Calculated properties

We ran r2SCAN+rVV10 on one O atom on a suspended h-BN monolayer with a N-centred tetravacancy (the N and its three nearest neighbours removed) (remark: bonds of the sheet break open; only between two bound sites, not for getting free; leaving the opening costs more) and found that its zero-point correction to the barrier to pass through the sheet from where it lands is -0.01 eV.
We ran r2SCAN+rVV10 on one Br atom on free-standing graphene with a Stone-Wales defect (remark: bonds of the sheet break open; the atom probably desorbs more easily than it passes) and found that its zero-point correction to the barrier to pass through the sheet from where it lands is 0.03 eV.